Computed values

At the DFT (r2SCAN) level, TaC (space group P63/mmc) shows a density of electronic states g(E) within roughly 0.2 eV on either side of the Fermi level of 0.419 states/eV per atom and an average vF of 6.365 10⁵ m/s. According to DFT (r2SCAN), Zn3As2 (space group Pn-3m) has a density of electronic states g(E) within roughly 0.2 eV on either side of the Fermi level of 0.120 states/eV per atom. At the DFT (PBE) level, Pd2Co3Ge2Si3 (space group Cmmm) shows a density of electronic states g(E) within roughly 0.2 eV on either side of the Fermi level of 0.529 states/eV per atom. According to SCAN, Sn4Au2NiCo (space group C2/m) ((001) in-plane biaxial strain of -1.5%) has a density of electronic states g(E) within roughly 0.2 eV on either side of the Fermi level of 0.437 states/eV per atom. According to DFT (PBEsol), AlPTe4 (space group I222) has a density of electronic states g(E) within roughly 0.2 eV on either side of the Fermi level of 0.250 states/eV per atom. According to LAK, InKOSe (space group Pmm2) (ε_[100] = +2.4%, uniaxial) has a density of electronic states g(E) within roughly 0.2 eV on either side of the Fermi level of 0.050 states/eV per atom. According to rev-vdW-DF2, RuZrSr2O6 (space group I4/m) (ε_[100] = +2.4%, uniaxial) has a density of electronic states g(E) within roughly 0.2 eV on either side of the Fermi level of 0.271 states/eV per atom, a spin polarization near the Fermi level of -92.23 % and a largest local spin magnetic moment μ_spin of 1.409 Bohr magnetons. At the PBE+U level, VAuO2 (space group R-3m) shows a density of electronic states g(E) within roughly 0.2 eV on either side of the Fermi level of 0.423 states/eV per atom, an average vF of 3.579 10⁵ m/s, a spin polarization near the Fermi level of 88.44 % and a largest local spin magnetic moment μ_spin of 1.102 Bohr magnetons. At the DFT-LDA level, CuAl2-type RhZr2 ((001) in-plane biaxial strain of -0.75%) shows a density of electronic states g(E) within roughly 0.2 eV on either side of the Fermi level of 1.317 states/eV per atom. At the DFT (r2SCAN) level, Al5NiCo (space group Cm) shows a density of electronic states g(E) within roughly 0.2 eV on either side of the Fermi level of 0.467 states/eV per atom. At the DFT (PBEsol) level, InAg (space group P-6m2) (ε_[11-20] = +2%, uniaxial) shows a density of electronic states g(E) within roughly 0.2 eV on either side of the Fermi level of 0.294 states/eV per atom, an energy difference ΔE with respect to the unstrained lattice of 1.273 meV atom⁻¹ and a σ (uniaxial, tension positive) of 0.903 GPa. At the BLYP level, WMoRu5Ir (space group Amm2) shows a density of electronic states g(E) within roughly 0.2 eV on either side of the Fermi level of 0.851 states/eV per atom. According to DFT (PBE), ordered Ta0.25Nb0.75N (space group Pm) has a density of electronic states g(E) within roughly 0.2 eV on either side of the Fermi level of 0.297 states/eV per atom. According to DFT (PBEsol), Mn4GaAlB4 (space group Cmmm) (+2% biaxial strain in the (010) plane, other dimensions held) has a density of electronic states g(E) within roughly 0.2 eV on either side of the Fermi level of 0.628 states/eV per atom, a spin polarization near the Fermi level of 42.85 %, a largest local spin magnetic moment μ_spin of 0.450 Bohr magnetons and an average in-plane normal stress (+ tensile, − compressive) of 10.65 GPa. According to DFT (PBE), rhombohedral Sb (space group R-3m) ((0001) in-plane biaxial strain of -0.5%) (remark: doubtful) has a density of electronic states g(E) within roughly 0.2 eV on either side of the Fermi level of 0.074 states/eV per atom. At the DFT (r2SCAN) level, Nb5Se4 (space group I4/m) shows a density of electronic states g(E) within roughly 0.2 eV on either side of the Fermi level of 0.513 states/eV per atom.